We ran PBE+D3(BJ) on the titanium bromide TiBr4 (C2/c) (under biaxial strain of -1.2% in the (001) plane) and found that its conduction-band effective mass is 3.68 m0.

We ran DFT (PBE) on KMgP (P4/nmm) and found that its atomic volume is 25.4 Å3/atom.